With r2SCAN+rVV10, we obtain for the reaction Cl* + MoF6 → F* + MoF5Cl on chlorinated monoclinic HfO2(-111), with 2.3 terminal Cl and 6.9 bridging Cl per nm² (1.31 nm² cell) (remark: includes the strain of a crowded layer) a bond distance of the new F-Hf bond in the final state of 1.93 Å.
With rev-vdW-DF2//r2SCAN+rVV10, we obtain for the reaction HfCp2Cl2 → C10H9Cl2Hf* + H* (by C-H scission; HfCp2Cl2 = dichlorobis(cyclopentadienyl)hafnium) at a full inhibitor layer of aniline (bound by aniline → C6H6N* + ½ H2; 2.7 per nm²), less one molecule per cell, on pristine W(110) (1.48 nm² surface unit cell) (remark: not checked against measurements) a saddle-point energy relative to the isolated reactants of -0.57 eV, an activation energy E_a referenced to the adsorbed state of 0.66 eV, an inhibitor-induced shift in transition-state energy (inhibited minus uninhibited surface, each at its best site) of 1.30 eV and a reaction energy to the adsorbed products, relative to the separated reactants of -1.40 eV.
Calculations on the reaction [C7H5O2]* + HfCl4 → Cl* + [C7H5O2]HfCl3 at a full inhibitor layer of benzoic acid (bound by PhCOOH + OH* → C7H5O2* + H2O; 3.4 per nm²) on amorphous SiO2 with 4.1×10¹⁴ OH/cm² (1.45 nm² surface unit cell, gas-phase pressure of 10 Pa) with transition-state theory on optB88-vdW//r2SCAN+rVV10 (remark: not checked against measurements; one patch of a glass that a learned potential made; the slab has a lower form; with estimated vibrations) yield an Arrhenius desorption energy E_des of the gaseous product, T = 250 °C of 1.12 eV and a 250 °C desorption rate constant of the gaseous product, as log10(k/s⁻¹) of 8.8.
Calculations on the reaction GaCl3 → GaCl2* + Cl* at a full inhibitor layer of butanethiol (bound by BuSH → C4H9S* + ½ H2; 5.6 per nm²), less one molecule per cell, on bare TiN(100) (1.78 nm² cell) with rev-vdW-DF2//r2SCAN+rVV10 (remark: not checked against measurements; other bonds change too; the reference layer relaxed to a lower form) yield a reaction energy to the adsorbed products, relative to the separated reactants of -1.44 eV.
Calculations on the reaction [C6H5N]H* + Ru(acac)3 → [C6H5N]Ru(acac)2* + Hacac (Ru(acac)3 = tris(acetylacetonato)ruthenium) at a full inhibitor layer of aniline (bound by aniline → C6H6N* + ½ H2; 1.9 per nm²) on pristine Ru(0001) (1.57 nm² surface unit cell, gas-phase pressure of 10 Pa) with transition-state theory on r2SCAN+rVV10 (remark: not checked against measurements; the top may be a constrained point on the way into the layer; with estimated vibrations) yield a log10 of the net rate per site in s⁻¹ at 150 °C, for this reaction in the absence of competing ones of -0.8, a log10 of the net rate per site in s⁻¹ at 250 °C, for this reaction in the absence of competing ones of -2.0 and a log10 of the net rate per site in s⁻¹ at 350 °C, for this reaction in the absence of competing ones of -2.8.